Calculated properties

1. tetragonal MgRh4ZnAl2 (P4/mmm): DFT-r2SCAN volume 13.5 Å3/atom
2. tetragonal LaZn2Sn2 (I4/mmm): DFT-r2SCAN volume 23.5 Å3/atom
3. monoclinic Ba2Am(BO3)2 (C2/m): DFT-r2SCAN volume 14.8 Å3/atom
4. Rh6Zn5Sn (Cmmm): DFT-r2SCAN volume 13.8 Å3/atom
5. tetragonal PdAu5Zn4 (P4/mmm): DFT-r2SCAN volume 15.7 Å3/atom
6. triclinic SrAg2NpCl8 (P-1): r²SCAN+U volume 29.4 Å3/atom
7. tetragonal Sr2MnHfO6 (P4/mmm): r²SCAN+U volume 12.6 Å3/atom
8. Cs3KCo2Cl8 (P-3m1): r²SCAN+U+rVV10 volume 32.6 Å3/atom